formula & space group & case & theory & remark & result \\
\hline
the gas-phase dissociation SbF3⁺ → SbF2 + F⁺ & - & - & ωB97M-V//ωB97X-D3(BJ) & not checked against measurements & fragmentation energy at 0 K 10.36 eV \\
Ta & Im-3m & in shear on (001) along [100], other stresses relaxed & r2SCAN & - & elastic strain energy per atom at a shear strain of 21% 163.3 meV/atom; elastic strain energy per atom at a shear strain of 21.9% 178.3 meV/atom; elastic strain energy per atom at a shear strain of 22.3% 186.1 meV/atom \\